When Li<sub>2</sub>NiF<sub>5</sub> [P-1] is calculated with r2SCAN+U, the net magnetization is 0.00 Bohr magnetons per atom.

When Al(OH)F2 [C2/c] is calculated with r2SCAN, the net magnetization is 0.00 Bohr magnetons per atom.

When Na<sub>3</sub>Ni<sub>3</sub>PtO<sub>8</sub> [C2/m] is calculated with r2SCAN+U, the ΔE<sub>f</sub> is -1.26 eV per atom.

We ran r2SCAN on HgAs [Pbca] and found that its volume per atom is 26.4 A^3/atom.

When LiHgInPb [Pmm2] is calculated with r2SCAN, the net magnetization is 0.00 Bohr magnetons per atom.

When Hg<sub>2</sub>MnI<sub>6</sub> [P4<sub>2</sub>/nmc] is calculated with r2SCAN+U+rVV10, the net magnetization is 0.00 Bohr magnetons per atom.

When YWC2 [Pnma] is calculated with r2SCAN, the mass density is 9.46 g/cc, the cohesive energy E<sub>c</sub> is 7.21 eV per atom and the density of states at the Fermi level is 0.28 per eV per atom.

We ran r2SCAN+rVV10 on Rb<sub>2</sub>LiCrBr<sub>6</sub> [P-3m1] and found that its maximum local moment m<sub>max</sub> is 2.84 μB, its magnetization is 0.00 T and its energetic preference for ferromagnetism over the lowest-lying alternative ordering is -3 meV per magnetic atom.

When NaSnSb [P3m1] is calculated with r2SCAN, the ΔE<sub>f</sub> is -0.31 eV per atom.

We ran r2SCAN+U+rVV10 on RbFeO2 [Ima2] and found that its ΔE<sub>f</sub> is -1.77 eV per atom.

We ran r2SCAN on Li<sub>2</sub>Cu<sub>2</sub>O<sub>3</sub> [C2/c] and found that its mass density is 4.90 g/cc, its energy above the convex hull of competing phases is 90 meV atom⁻¹ and its cohesive energy E<sub>c</sub> is 4.02 eV per atom.

We ran r2SCAN on LiSrP [P63/mmc] and found that its ΔE<sub>f</sub> is -1.16 eV per atom.

We ran HSE06 on Hg<sub>2</sub>O [P2<sub>1</sub>/c] and found that its calculated band gap is 0.87 eV.

When TlSbO<sub>3</sub> [Fd-3m] is calculated with r2SCAN, the calculated band gap is 0.28 eV.

When KSrSb [P63/mmc] is calculated with optB86b-vdW, the ΔE<sub>f</sub> is -0.86 eV per atom.

We ran LDA on Z-phase CrNbN and found that its net magnetization is 0.00 Bohr magnetons per atom.